Computed values

Q: What does Stillinger-Weber (force field) give for Cd₄S₂SeTe (I4̄2m)?
A: The arithmetic mean of the Voigt and Reuss shear moduli is 31.55 GPa, the E_VRH is 79.21 GPa, the Γ-point frequency of the computational cell's topmost phonon branch is 364.7 cm-1, the total-energy difference E − E(ordered P4̄m2) is 1.110 meV/atom, the Poisson's ratio νH in the Hill approximation is 0.255 and the speed of sound (longitudinal, polycrystalline) is 4.216 km/s.